Simulation summary

r2SCAN predicts that the Moᵢ defect in ordered In₀.₂₅Al₀.₇₅P (space group P4̄3m) (atomically ordered alloy) (remark: the spin is unsure; a lower state may be missing) has a unpaired electrons (charge +3) of 3, a unpaired electrons (charge +2) of 2, a unpaired electrons (charge +1) of 1, a unpaired electrons (charge 0) of 0.0, a local moment on the Mo atom (charge +3, in its PAW sphere) of 2.15 μB and a local moment on the Mo atom (charge +2, in its PAW sphere) of 1.42 μB.
r2SCAN with a full core hole predicts that an O atom (neighbours Ga at 1.82 Å (which has 4 O), In at 2.17 Å (6 O), Ga at 2.24 Å (5 O); 3.92 Å from the defect) at an O vacancy (charge +2; the missing O was bonded to 2 Ga and 1 Zn; nearest metals Ga at 2.2 Å, Zn at 2.5 Å, Ga at 2.9 Å, Ga at 3.0 Å and Ga at 3.2 Å) in non-crystalline In–Ga–Zn oxide with [In]:[Ga]:[Zn] = 1:4:1 (remark: such values missed their lab check; a learned potential made the glass; includes a lasting rearrangement of the glass) has a shift of the onset of the O K-edge absorption (relative to the same atom without the defect) of -1.15 eV and a shift of the centroid of the O K-edge absorption (relative to the same atom without the defect) of -0.24 eV.
r2SCAN ΔSCF on HSE06 geometries predicts that a Si atom (bonded to 2 H at 1.48 to 1.50 Å, 1 O at 1.65 Å and 1 Ge at 2.38 Å; bonded to the added H; 0.3 Å into the amorphous SiO2 from the Si0.75Ge0.25/SiO2 interface at the channel's lower face) at interstitial H (charge -1; 1.3 Å into the amorphous SiO2 from the Si0.75Ge0.25/SiO2 interface at the channel's lower face) in a stack of HfO₂/SiO₂/Si₀.₇₅Ge₀.₂₅(001) (channel strained to Si) (remark: atoms' shifts narrowly missed their lab check; one small model of the interface; the alloy is an ordered stand-in; the frozen core made Si's shifts 12% too large in test molecules; includes this model's interface dipole) has a core-level Si 2p binding-energy shift (relative to the mean line inside the Si0.75Ge0.25 without the defect) of 0.80 eV.
PBEsol predicts that Mo substituting for Si at the coincidence interface of Si-terminated CoSi2(111) with Ru(0001) (one solute atom per 0.86 nm², matched at 7:13 surface cells, rotated by 5.2°, Ru strained by 2% and 2%) (remark: not checked against measurements; an idealized interface, with no sites tried inside the Ru) has a segregation energy from a substitutional site in bulk CoSi2 (negative if bound) (most stable site) of 0.00 eV.
r2SCAN+rVV10 gives a free-standing (100) film of 4 cation layers cut from cubic (fluorite, Fm-3m) CeO2 (bare) (remark: the same calculation in HSE06 missed its lab check; the k-mesh can miss a band edge) an ionisation energy (from the bulk band edge, mean of both faces) of 7.54 eV.
r2SCAN+rVV10 gives a 4-atom Co cluster on bare monoclinic ZrO2(-111) (lowest form found, unreacted with the surface) (remark: this method missed its lab check; the reference is hcp Co, though this method puts fcc lower) an energy per atom relative to the bulk metal of 1.82 eV.
RPBE predicts that a Si dangling bond back-bonded to three Si atoms near the Al₂O₃/Si(001) interface (0.5 Å into the Si from interface 2, the lower (001) face of Si against Al2O3, total charge 0, reaction: Si• + HCl → Si-Cl + H) (remark: one path at one site in one model; not checked against measurements) has a reaction energy from separated reactants to separated products of 0.94 eV.
HSE06 on r2SCAN+rVV10 geometries predicts that barium-doped Hf₀.₅Zr₀.₅O₂, antipolar orthorhombic phase (Pbca), 3.12% of cation sites doped, 1.56% of oxygen sites vacant as compensation (on a (111) polar-phase template at -1% epitaxial strain, in its own energetically favored orientation, one Zr₁₆Hf₁₅BaO₆₃ quasirandom configuration) (remark: not checked against measurements) has an energy relative to the polar Pca21 film of -18.6 meV per formula unit.